DFT results

According to HSE06 on r2SCAN geometries, an O atom (bonded to 4 In at 2.01 to 2.42 Å) in In2O3 in the amorphous state (defect-free, melt-quenched sample 4) (remark: such values missed their lab check; a learned potential made the glass) has a quadrupole coupling C_Q of ¹⁷O of 2.48 MHz.
According to r2SCAN meta-GGA, the 90° Shockley partial in cubic GaAs (F-43m) (Burgers vector 1/6⟨112⟩, line along ⟨110⟩, glide plane (111), core structure: glide set, with the double-period reconstruction, dipole array with cores 20 Å apart) (remark: not checked against measurements) has a core energy (core radius b, mean of the As and Ga cores) of 0.186 eV/Å, a line energy (core, elastic and stacking fault parts, mean of the As and Ga cores) of 0.558 eV/Å, a prelogarithmic elastic factor of 0.165 eV/Å and an excess volume per unit length (mean of the As and Ga cores) of 0.7 Å³/Å.
According to r2SCAN+rVV10, a single Ir adatom on Ir(111) with 25% of the surface-layer atoms replaced by Zr (remark: functionals disagree on its spin; the added element's arrangement is assumed) has a distance to the nearest Ir atom (at the easiest hop's saddle) of 2.40 Å, a height above the clean surface's outermost atom (at the easiest hop's saddle) of 1.74 Å, a Bader charge (at the easiest hop's saddle) of -0.46 e and a magnitude of its Hirshfeld spin moment (at the easiest hop's saddle) of 0.74 μB.
At the HSE06 on r2SCAN geometries level, an H atom (of a hydroxyl; nearest O at 0.987 and 1.81 Å; its O has Zn at 2.07 Å (which has 4 O), In at 2.19 Å (6 O), In at 2.29 Å (6 O)) at interstitial H (charge -1; as a hydroxyl; nearest metals Zn at 2.4 Å, Zn at 2.4 Å, In at 2.7 Å, In at 2.7 Å and Ga at 2.7 Å) in amorphous In-Ga-Zn-O (In:Ga:Zn = 5:1:3) (remark: such values missed their lab check, which had only other elements; a learned potential made the glass; it may ionize in a larger cell; metals trap two of the electrons, and in HSE06 such forms are almost never as stable as charge +1) shows a quadrupole coupling C_Q of ²H of 0.229 MHz and a field-gradient asymmetry η of 0.06.
At the r2SCAN with semicore states level, a Ga atom (bonded to 4 O at 1.83 to 1.91 Å) (the higher in coupling of 2 such) in a-Ga-Zn-O (cation ratio Ga:Zn = 2:1) (defect-free, melt-quenched sample 2) (remark: such values missed their lab check; a learned potential made the glass) shows a quadrupole coupling C_Q of ⁷¹Ga of -15.8 MHz.
According to HSE06 hybrid DFT, an aluminum vacancy (V_Al) in sapphire (Al2O3) (charge -2, spin 1/2, about C1 symmetry, nucleus: O with 3 Al at 1.87 to 1.99 Å, with the most spin) has an isotropic ¹⁷O hyperfine coupling a of -53.1 MHz, an axial ¹⁷O hyperfine coupling b (A∥ = a + 2b) of -124 MHz, a quadrupole coupling eQVzz/h of ¹⁷O of -13.1 MHz, a field-gradient asymmetry η of 0.21, a net spin on the atom (in its Voronoi cell) of 0.800 electrons and a net s spin on the atom (in its PAW sphere) of 0.012 electrons.
At the r2SCAN-D4//ωB97X-D3(BJ) level, the gas-phase ion-pair formation e⁻ + Si(iBu)Cl2 → Si(iBu)Cl⁺ + Cl⁻ + e⁻ (remark: not checked against measurements) shows a thermochemical threshold energy at 0 K of 7.91 eV.
According to PBEsol ΔSCF on r2SCAN+rVV10 geometries, a Xe atom (no bond to the surface) of reacted XeF2 (split into Xe (with no bond to the surface) and 2 × F (on Al)) on clean NiAl(110) slab (adsorbate coverage of 1.08 per nm²) (remark: its lab check passed, but had no case like this; other products may be lower; the hole is probably overscreened in this small cell) has a core-level Xe 3d5/2 binding energy (from the Fermi level, calibrated to one measured line) of 670.22 eV.
At the LAK ΔSCF on r2SCAN geometries level, a Ga atom (neighbours O at 1.93, 1.95, 1.98, 1.98 and 1.99 Å; nearest metal Zn at 2.81 Å) in amorphous In-Ga-Zn oxide (In:Ga:Zn = 1:1:2) (defect-free, quenched sample 6) (remark: not checked against measurements; a learned potential made the glass) shows a core-level Ga 2p binding-energy shift (relative to its element's mean in the defect-free film) of 0.10 eV.
According to transition-state theory on HSE06-D3(BJ)//r2SCAN+rVV10, the reaction [CHO2]* + HfCl4 → Cl* + [CHO2]HfCl3 at a full inhibitor layer of HCOOH (bound by HCOOH + NH2* → CHO2* + NH3; 4.3 per nm²) on a-Si3N4 surface bearing 4.3 NH2 groups and 4.3 NH groups per nm² (1.16 nm² periodic slab, gas held at 10 Pa) (remark: not checked against measurements; its edge-sharing tetrahedra may be unusually reactive; one patch of a glass that a learned potential made; the slab has a lower form; with estimated vibrations) has a log10 of the rate constant of the reaction from the adsorbed state in s⁻¹ (250 °C) of -7.7.
According to r2SCAN meta-GGA, 6H-CaAlSi (P6_3/mmc) (r2SCAN-relaxed structure) has a mean Fermi velocity of 6.18 ×10⁵ m/s.
At the transition-state theory on rev-vdW-DF2//r2SCAN+rVV10 level, the reaction Ga (second layer) + Si (top layer) → Ga (top layer) + Si (second layer) (direct exchange between the top two layers; the two bonded atoms swap places directly, with no adatom or vacancy to help) on clean Si(001)-2×1, strained by −1.5% in its plane (2.29 nm² cell) (remark: not checked against measurements; its electronic state is in doubt) shows a log10 of the rate constant of crossing the barrier in s⁻¹ (from an intermediate, 400 °C) of 6.8, a log10 of the rate constant of crossing the barrier in s⁻¹ (from an intermediate, 600 °C) of 8.3, a log10 of the rate constant of crossing the barrier in s⁻¹ (from an intermediate, 800 °C) of 9.3 and a log10 of the rate constant of crossing the barrier in s⁻¹ (from an intermediate, 1000 °C) of 9.9.
According to DD-RSH-CAM, interstitial P in cubic Sc2O3 (Ia-3) has a distance from the P atom to its nearest neighbour, O (charge +5) of 1.51 Å, a distance from the P atom to its nearest neighbour, O (charge +3) of 1.59 Å, a distance from the P atom to its nearest neighbour, O (charge +1) of 1.69 Å and a distance from the P atom to its nearest neighbour, O (charge -1) of 1.64 Å.
At the HSE06 hybrid DFT level, a phosphorus–hydrogen defect pair (P_Si–H_i) in 4H-SiC (Si(h) site, total magnetization 0 μ_B (q = +2) and 1 μ_B (q = +1), metastable structure at q = +2) (remark: one charge is never the lowest (negative U); the pair isn't bound at some charges; one vibration describes it poorly; such values missed their lab check) shows a Huang Rhys factor (charge +2, from the geometry of charge +1) of 12, an effective phonon energy (charge +2, along the +2/+1 configuration coordinate) of 119 meV and an effective phonon energy (charge +1, along the +2/+1 configuration coordinate) of 112 meV.
At the HISS level, beryllium at a substitutional site (Be_Si) in Si (total magnetization (μB): 0 for q = 0, 1 for q = -1) (remark: the spin is unsure; this method missed its lab check) shows a transition level above valence band (0/-1) of 0.14 eV and a transition level below conduction band (0/-1) of 1.28 eV. Experimentally, Si (Fd-3m) has a defect level above the valence band of 0.42 eV (for Be, acceptor).
According to vdW-DF2, EtSH adsorbed on TiN(111), with a full layer of NH in the places of the next N (coverage 1.08 × 10¹⁴ cm⁻², molecular state) (remark: not checked against measurements; an idealized termination) has an adsorption energy (negative if bound) of -0.36 eV.
At the DFT (PBEsol) level, wz-AlN:Be,Ge with 12.5% Be and 12.5% Ge as percentages of all cation sites (fully relaxed Al36Be6Ge6N48 supercell, one special quasi-random structure) (remark: the same calculation in r2SCAN+rVV10 missed its lab check) shows an electromechanical coupling kt² of 5.4 %.
According to r2SCAN + Landauer transport, a contact between two (110) faces of MoSi2 in the C11b structure separated by 2.8 nitrogen atoms per square nanometre (stacking from bottom to top, close-packed rows parallel) (remark: this method missed its lab check on sharp joins of pure metals; an idealized interface; sensitive to the cell, as the crystal has few channels) has a specific resistance of 2.55 fΩ m², a mean electron reflection probability of 22.3 % and a Landauer conductance per area of 0.08726 ×10¹⁵ S/m².
At the detailed balance with unit sticking on r2SCAN+rVV10//rev-vdW-DF2 level, adsorbed NO on Al-terminated Al3Ta(110) (remark: the same calculation in rev-vdW-DF2 missed its lab check on binding energies) shows a log10 of the desorption rate constant in s⁻¹ (200 °C) of -9.1, a log10 of the desorption rate constant in s⁻¹ (300 °C) of -4.6 and a log10 of the desorption rate constant in s⁻¹ (400 °C) of -1.4.
According to transition-state theory on rev-vdW-DF2//r2SCAN+rVV10, the reaction O-H* + MoOF4 → O-MoOF3* + HF on hydroxylated m-ZrO2(-111) with 4.5 × 10¹⁴ bridging OH/cm² (1.33 nm² periodic slab, gas held at 10 Pa) (remark: this method missed its lab check on sticking probabilities; a lower path may exist) has a log10 of the reverse rate constant in s⁻¹ (250 °C) of 4.2 and a log10 of the reaction probability per collision (250 °C) of 0.0.
According to DFT (PBEsol), C segregant at the N-terminated Rh(111)/WC-type TaN(0001) coincidence interface (one impurity atom per 1.00 nm², near-coincidence match of 16:13 surface cells, in-plane rotation 13.9°, misfit accommodated by straining TaN 1.5% and 1.5%) (remark: not checked against measurements; an idealized interface, with no sites tried inside the TaN) has a segregation energy from an interstitial site in bulk Rh (negative if bound) (most stable site) of -0.10 eV.
At the optB88-vdW//rev-vdW-DF2 level, the MoF dissociation step (MoF(a) → Mo(a) + F(a)) on Mo(110) with an existing carbon adlayer of 8.9 atoms/nm² (cell cross-section 1.12 nm^2) (remark: the same calculation in rev-vdW-DF2 missed its lab check on clean surfaces' barriers; the surface itself rearranges; the layer rearranges into a lower form than its reference; the layer has a lower arrangement that the search missed; the barrier may be too high, as the path starts above the reactants' lowest state; the layer rearranges into a higher form than its reference, and a lower one may exist; may include a further rebuilding of the surface; the barrier may be too low, as DFT didn't follow the whole path) shows a reverse activation barrier from the separately adsorbed products of 1.37 eV.
At the DFT-LDA level, Si-doped polar orthorhombic ZrO2 (Pca2₁) with Si on 6.25% of cation sites (film constrained in plane to the (111) net of the polar phase, biaxially strained by 0%, own lowest-energy orientation, alloy modeled by one Zr30Si2O64 SQS) (remark: not checked against measurements) shows an energy relative to the polar Pca21 film of 0.0 meV per formula unit.
At the ωB97M-V//ωB97X-D3(BJ) level, the F⁻/GeF4(thf) DEA channel (gas phase, GeF3(thf) as the neutral fragment) (thf: tetrahydrofuran) (remark: not checked against measurements) shows a thermochemical threshold energy at 0 K of 1.90 eV.
At the LAK on r2SCAN geometries level, a Zn atom (bonded to 4 O; 3.86 Å from the defect) at an O vacancy (charge +2; the missing O was bonded to 4 Zn; nearest metals Zn at 2.4 Å, Zn at 2.5 Å, Zn at 2.5 Å, Zn at 2.7 Å and Zn at 3.6 Å) in a-Ga-Zn-O (cation ratio Ga:Zn = 1:5) (remark: such values missed their lab check; a learned potential made the glass) shows a quadrupole coupling C_Q of ⁶⁷Zn of 23.5 MHz.
According to DFT (PBEsol), scandium-doped wurtzite AlN, 33.3% of cation sites, column-ordered along the c direction (stress-free conditions, Al32Sc16N48 computational cell, concerted polarization reversal of the whole cell via the layered hexagonal geometry) has a spontaneous polarization (half the charge switched along c) of 109.2 μC/cm².
At the rev-vdW-DF2 level, CH2CH adsorbed on the Ru(0001) surface (remark: this method missed its lab check) shows a formation energy (against CH4(g) and H2(g)) of 1.21 eV.
According to HSE06 hybrid DFT, Bi on Se's site in free-standing monolayer SnSe (puckered) (remark: such sites, shapes and spins missed their lab check) has a net spin moment (charge 0) of 1 μB, a distance from the Bi atom to its nearest neighbour, Sn (charge 0) of 3.04 Å, a Bader charge of the Bi atom (charge 0) of -0.38 e, a net spin moment (charge -1) of 0.0 μB, a distance from the Bi atom to its nearest neighbour, Sn (charge -1) of 3.03 Å and a Bader charge of the Bi atom (charge -1) of -0.56 e.
At the ωB97M-V/SMD//B3LYP-D4 level, the fifth transition state in the aqueous cleavage of the Si-O bond of Si(OH)3-OAl(OH)3⁻ (a cluster model of a silicate of Al) by HF with H3O⁺ (3 further explicit waters, etchant at 1 mol/L, its parts already together, associative path; at this point: Si-O breaks) shows a Si-O Wiberg bond order (bond to the leaving group) of 0.23, an intrinsic atomic orbital charge on the central Si of 1.94 e and an intrinsic atomic orbital charge on the leaving O of -0.93 e.
At the scalar-relativistic MP2 level, an isolated pair of neutral Se and Re atoms (lowest electronic state found, classical scattering by the repulsive part of the potential, by centre-of-mass energy) (remark: not checked against measurements) shows a momentum-transfer cross section (at 100 eV) of 4.79 Å², a momentum-transfer cross section (at 300 eV) of 3.10 Å² and a momentum-transfer cross section (at 1000 eV) of 1.74 Å².
According to LAK + Boltzmann transport with a constant mean free path, tetragonal YTe2 (P4/nmm) (r2SCAN-relaxed structure) (remark: the same calculation in r2SCAN missed its lab check; without dispersion, so weakly bound layers or chains may lie too far apart; may not be converged; so anisotropic that a polycrystal's value can lie far from the mean; numerically unsure, as it hardly conducts in one direction) has an ordinary weak-field Hall coefficient at 295 K (negative if electron-like) (field along a) of -15.8 ×10⁻¹⁰ m³/C, an ordinary weak-field Hall coefficient at 295 K (negative if electron-like) (field along c) of -0.045 ×10⁻¹⁰ m³/C and an ordinary weak-field Hall coefficient at 295 K (negative if electron-like) (averaged over directions) of -10.6 ×10⁻¹⁰ m³/C.
According to ωB97X-D3(BJ), gaseous IrF(NH2)⁻ (triplet, anion of: amidofluoroiridium) has a Ir-F distance of 1.956 Å, a Ir-N distance of 1.954 Å and a F-Ir-N angle of 175 degrees.